Computed values

PBE predicts that sinoite (disilicon dinitride oxide) (uniaxial strain ∥ [001]: +1%) has a total energy per atom referenced to zero strain of 1.082 meV/atom and a uniaxial tensile stress (negative in compression) of 3.045 GPa.
rigid-ion Morse (force field) gives GeSi$_2$O$_6$ [C2] (-4.5% biaxial strain parallel to (001), zero out-of-plane strain) a total energy per atom referenced to zero strain of 14.62 meV/atom and an average in-plane stress (tensile positive) of -4.182 GPa.
PET-MAD-S 1.6 (machine-learned potential) gives InGaAsBi [Pmm2] (under biaxial strain of +1.2% in the (100) plane) a total energy per atom referenced to zero strain of 2.062 meV/atom and an average in-plane stress (tensile positive) of 0.927 GPa.
MACE-MPA-0+D3(BJ) (machine-learned potential) gives Ga$_3$Al$_3$As$_5$Sb [Cm] (under biaxial strain of -1% in the (001) plane) a total energy per atom referenced to zero strain of 2.293 meV/atom and an average in-plane stress (tensile positive) of -1.574 GPa.
SevenNet-l3i5 (machine-learned potential) gives the Co-Cu compound CoCu$_3$ [Pmmm] (+3% biaxial strain parallel to (001), zero out-of-plane strain) a total energy per atom referenced to zero strain of 25.35 meV/atom and an average in-plane stress (tensile positive) of 10.76 GPa.
SevenNet-0 (machine-learned potential) predicts that HfMoP2 [Imm2] (-1.6% uniaxial strain along [001]) (remark: doubtful: it relaxed to a cell whose proportions differ from the given one's by over 8%) has a total energy per atom referenced to zero strain of 1.658 meV/atom and a uniaxial tensile stress (negative in compression) of -2.029 GPa.
PET-OMat-S (machine-learned potential) gives the hafnium tungsten titanium oxide HfW$_2$TiO$_8$ [P2/m] (+2.4% biaxial strain parallel to (001), zero out-of-plane strain) (remark: doubtful: it relaxed to a cell whose proportions differ from the given one's by over 8%) a total energy per atom referenced to zero strain of 20.42 meV/atom and an average in-plane stress (tensile positive) of 10.80 GPa.
PET-OMat-S (machine-learned potential) predicts that CaNiGeH [P4/nmm] (under biaxial strain of +1% in the (100) plane) has a total energy per atom referenced to zero strain of 0.958 meV/atom and an average in-plane stress (tensile positive) of 1.022 GPa.
PET-MAD-S 1.6 (machine-learned potential) predicts that zinc oxide (sheared by +1.5% between the [11$\bar{2}$0] and [0001] axes) has a total energy per atom referenced to zero strain of 0.319 meV/atom and a shear stress component of 0.566 GPa.
PET-OMat-S (machine-learned potential) gives the lithium gold copper antimonide Li$_4$AuCuSb$_2$ [R3m] (under biaxial strain of +2% in the (0001) plane) a total energy per atom referenced to zero strain of 5.172 meV/atom and an average in-plane stress (tensile positive) of 2.318 GPa.
SevenNet-0 (machine-learned potential) gives a freestanding sheet of hafnium vanadium sulfide HfVS$_4$ (strained +4% along both in-plane axes) a total energy per atom referenced to zero strain of 19.79 meV/atom and a mean normal membrane stress (tension positive) of 2.168 N/m.
PBEsol predicts that the tantalum niobium oxide TaNbO$_5$ [Pm] (under biaxial strain of +1.2% in the (001) plane) has a total energy per atom referenced to zero strain of 5.647 meV/atom and an average in-plane stress (tensile positive) of 5.454 GPa.
PBEsol gives a freestanding sheet of InSbTe$_3$ (strained +2% along both in-plane axes) a total energy per atom referenced to zero strain of 5.559 meV/atom and a mean normal membrane stress (tension positive) of 1.387 N/m.
PBEsol predicts that PZT 60/40 [Cm] (uniaxial strain ∥ [100]: +1%) has a total energy per atom referenced to zero strain of 0.337 meV/atom and a uniaxial tensile stress (negative in compression) of 0.759 GPa.
rigid-ion Morse (force field) gives GeSiO$_4$ [Cmmm] (under biaxial strain of -1% in the (001) plane) a total energy per atom referenced to zero strain of 2.715 meV/atom and an average in-plane stress (tensile positive) of -5.035 GPa.
PBEsol predicts that Al$_3$As$_2$Sb [P3m1] (uniaxial strain ∥ [1$\bar{1}$00]: +0.75%) has a total energy per atom referenced to zero strain of 0.392 meV/atom and a uniaxial tensile stress (negative in compression) of 0.697 GPa.
REBO (force field) predicts that a sheet of MoS2 (+0.8% uniaxial strain in its plane, at right angles to a shortest lattice vector) has a total energy per atom referenced to zero strain of 0.811 meV/atom and an in-plane uniaxial stress (+ tensile, − compressive) of 1.122 N/m.
Vashishta (force field) gives silica [Pna2$_1$] (uniaxial strain ∥ [010]: +2.4%) a total energy per atom referenced to zero strain of 0.892 meV/atom and a uniaxial tensile stress (negative in compression) of 0.845 GPa.
PET-MAD-S 1.6 (machine-learned potential) gives Ga4AsP3 [P-43m] (+2.4% uniaxial strain along [110], other dimensions held) a total energy per atom referenced to zero strain of 5.207 meV/atom and a uniaxial tensile stress (negative in compression) of 3.267 GPa.
PBEsol+D3 gives Cu3In2AlO6 [C2/m] (+3% uniaxial strain along [001]) a total energy per atom referenced to zero strain of 2.117 meV/atom and a uniaxial tensile stress (negative in compression) of 1.862 GPa.
MACE-MPA-0 (machine-learned potential) predicts that the Co-Au-Al compound CoAuAl$_3$ [P3m1] (uniaxial strain ∥ [0001]: -2%) has a total energy per atom referenced to zero strain of 4.501 meV/atom and a uniaxial tensile stress (negative in compression) of -4.852 GPa.
PET-MAD-S 1.6 (machine-learned potential) gives GeSnO$_4$ [P2$_1$/c] (under biaxial strain of -0.8% in the (001) plane) a total energy per atom referenced to zero strain of 1.586 meV/atom and an average in-plane stress (tensile positive) of -3.035 GPa.
PET-OMat-S (machine-learned potential) gives the W-Mo-Co compound WMoCo$_6$ [P$\bar{6}$m2] (sheared by +1.8% between the [1$\bar{1}$00] and [0001] axes) a total energy per atom referenced to zero strain of 1.348 meV/atom and a shear stress component of 2.092 GPa.
r2SCAN predicts that CdHgSSe [Pmm2] (under biaxial strain of +2.4% in the (001) plane) has a total energy per atom referenced to zero strain of 3.746 meV/atom and an average in-plane stress (tensile positive) of 0.933 GPa.